{"compound": "rocksalt NaF", "space_group": "Fm-3m, No. 225", "observed": "band gap = 11.5 eV", "method": "PBE0@PBE", "calculated band gap [eV]": 9.29}
{"compound": "VFeSb", "space_group": "F-43m, No. 216", "system": "under 8 GPa", "method": "GW (G0W0 from PBE)", "calculated smallest direct gap [eV]": 1.061}